Calculated properties

TiCu2 (space group P6/mmm) | hybrid DFT (HSE06) | average volume per atom 13 Å^3/atom
Ti3NbC2 (space group R-3m) | N12 | average volume per atom 13 Å^3/atom
NaLi2H3I2ClBr3 (space group P1) | DFT-PBEsol | average volume per atom 27 Å^3/atom
AgCuCdSiTe4 (space group I-4), +2% biaxial strain in the (110) plane | DFT-PBEsol | average volume per atom 29 Å^3/atom
AgTl2AlF6 (space group Fm-3m) | LAK | average volume per atom 16 Å^3/atom
Rb2LiYF6 (space group Fm-3m) | DFT (LDA) | average volume per atom 14 Å^3/atom
ScHBrI (space group P63mc) | HSE06+D3 | average volume per atom 22 Å^3/atom
Ba4LiZn (space group P4/mmm) | optPBE-vdW | average volume per atom 45 Å^3/atom
CsKNa2Te2 (space group P4mm), +1.2% biaxial strain in the (110) plane | PET-OMat-S (machine-learned potential) | average volume per atom 40 Å^3/atom
Cs3Tl2InO6 (space group C2/m) | r2SCAN+D3(BJ)-ATM | average volume per atom 18 Å^3/atom
CsSrBi (space group P4/nmm) | DFT (r2SCAN) | average volume per atom 51 Å^3/atom
Ti3P4 (space group Pnma) | r2SCAN+SOC | average volume per atom 16 Å^3/atom